crystal	symmetry	functional	density of states within about 0.4 eV of the Fermi energy [states/eV per atom]
Y2Ir3Ga	P63/mmc, no. 194	HSE06 hybrid DFT	0.441